{"formula": "ordered Mo0.5W0.5", "sg": "Cmm2", "xc": "DFT (PBEsol)", "DOS near EF (about ±0.2 eV) [states/eV per atom]": 0.548}